Calculations on the reaction MoO2Cl2* + SiCl3* → MoO2Cl* + SiCl4* on Mo/Si-terminated tetragonal MoSi2(110) with harmonic transition-state theory on optB88-vdW//rev-vdW-DF2 (remark: the same calculation in rev-vdW-DF2 missed its lab check on barriers) yield a log10 of the forward reaction rate per site in s⁻¹ at unit coverages and 200 °C of 5.5, a log10 of the forward reaction rate per site in s⁻¹ at unit coverages and 300 °C of 6.9, a log10 of the forward reaction rate per site in s⁻¹ at unit coverages and 400 °C of 7.8 and a log10(k_rev/s⁻¹) at 300 °C, per site at unit coverages of 10.4.

With harmonic transition-state theory on rev-vdW-DF2, we obtain for the reaction Al(CH3)Cl* → AlCl* + CH3* on Al-terminated Al3Ti(110) (remark: this method missed its lab check on barriers) a log10 of the rate constant of the forward reaction in s⁻¹ at 200 °C of 7.6, a log10 of the rate constant of the forward reaction in s⁻¹ at 300 °C of 8.4, a log10 of the rate constant of the forward reaction in s⁻¹ at 400 °C of 9.0 and a log10(k_rev/s⁻¹) at 300 °C, per site at unit coverages of 12.1.

With harmonic transition-state theory on RPBE//rev-vdW-DF2, we obtain for the dissociation of adsorbed Hacac into adsorbed acac and H on Mo(111) (Hacac: acetylacetone (enol), acac: acetylacetonate) a log10 of the rate constant of the forward reaction in s⁻¹ at 200 °C of 9.6, a log10 of the rate constant of the forward reaction in s⁻¹ at 300 °C of 10.3, a log10 of the rate constant of the forward reaction in s⁻¹ at 400 °C of 10.8, a log10(k_rev/s⁻¹) at 300 °C, per site at unit coverages of -0.2 and a log10 of the reaction probability per gas-surface collision at 300 °C of -2.2.

Calculations on the elementary step CH₃CH(C)NC(CH₃)O* + * → CH₃C(O)N* + CH₃CHC* on Co(0001) with harmonic transition-state theory on rev-vdW-DF2 (remark: this method missed its lab check on barriers) yield a log10 of the rate constant of the forward reaction in s⁻¹ at 200 °C of 5.4, a log10 of the rate constant of the forward reaction in s⁻¹ at 300 °C of 6.7, a log10 of the rate constant of the forward reaction in s⁻¹ at 400 °C of 7.7 and a log10(k_rev/s⁻¹) at 300 °C, per site at unit coverages of 2.3.

With harmonic transition-state theory on RPBE//rev-vdW-DF2, we obtain for the reaction Rh(acac)(cod)* → Rh(cyclo[CH2CH2CHCHCH2CHCHCH])(acac)* + H* on Rh(111) precovered with 1.3 acac per nm² (1.57 nm² cell, acac: acetylacetonate, cod: 1,5-cyclooctadiene) (remark: may be too fast, as any rise to the separated fragments isn't counted; the reactant is unbound in this method, so this means little) a log10 of the rate constant of the forward reaction in s⁻¹ at 200 °C of 1.5, a log10 of the rate constant of the forward reaction in s⁻¹ at 300 °C of 3.5 and a log10 of the rate constant of the forward reaction in s⁻¹ at 400 °C of 4.9.

Calculations on the reaction CHNH2* → CHNH* + H* on Al/Ir-terminated IrAl(110) with harmonic transition-state theory on r²SCAN+rVV10//rev-vdW-DF2 (remark: the same calculation in rev-vdW-DF2 missed its lab check on barriers) yield a log10 of the rate constant of the forward reaction in s⁻¹ at 200 °C of 4.1, a log10 of the rate constant of the forward reaction in s⁻¹ at 300 °C of 5.5, a log10 of the rate constant of the forward reaction in s⁻¹ at 400 °C of 6.6 and a log10(k_rev/s⁻¹) at 300 °C, per site at unit coverages of 1.6.

Calculations on the conversion of adsorbed CH₃C(CH)NC(CH₃)NC(CH₂)CH₂ and adsorbed oxygen into adsorbed CH₃C(C)NC(CH₃)NC(CH₂)CH₂ and adsorbed OH on Cu(111) with harmonic transition-state theory on r²SCAN+rVV10//rev-vdW-DF2 (remark: the same calculation in rev-vdW-DF2 missed its lab check on barriers) yield a log10 of the forward reaction rate per site in s⁻¹ at unit coverages and 200 °C of 0.5, a log10 of the forward reaction rate per site in s⁻¹ at unit coverages and 300 °C of 2.8, a log10 of the forward reaction rate per site in s⁻¹ at unit coverages and 400 °C of 4.3 and a log10(k_rev/s⁻¹) at 300 °C, per site at unit coverages of 5.7.

Calculations on the reaction Ir(hfac)(CO)2* + O* → Ir(hfac)(CO)* + CO2* on Ir(111) (hfac: hexafluoroacetylacetonate) with harmonic transition-state theory on RPBE//rev-vdW-DF2 yield a log10 of the forward reaction rate per site in s⁻¹ at unit coverages and 200 °C of -3.6, a log10 of the forward reaction rate per site in s⁻¹ at unit coverages and 300 °C of -0.7, a log10 of the forward reaction rate per site in s⁻¹ at unit coverages and 400 °C of 1.3 and a log10(k_rev/s⁻¹) at 300 °C, per site at unit coverages of -3.3.